Computed values

| crystal | system | method | remark | log10 of the forward rate constant in s⁻¹ (200 °C) | log10 of the forward rate constant in s⁻¹ (300 °C) | log10 of the forward rate constant in s⁻¹ (400 °C) | log10 of the backward rate constant in s⁻¹ (300 °C, per site at unit coverages) |
|---|---|---|---|---|---|---|---|
| the reaction MoH(CO)3* → MoH(CO)2* + CO* on Mo(110) | - | harmonic transition-state theory on r²SCAN+rVV10//rev-vdW-DF2 | the same calculation in rev-vdW-DF2 missed its lab check on barriers | 10.7 | 11.0 | 11.2 | 8.9 |
| reaction RuO(chd)* → Ru(chd)* + O* on Ru(10-15) | chd: 1,3-cyclohexadiene | harmonic transition-state theory on rev-vdW-DF2 | this method missed its lab check on barriers | 6.4 | 7.7 | 8.7 | 3.2 |